WC run on CrSbS3, sheet, -1.2% biaxial strain in its plane (remark: doubtful) finished: work function = 5.14 eV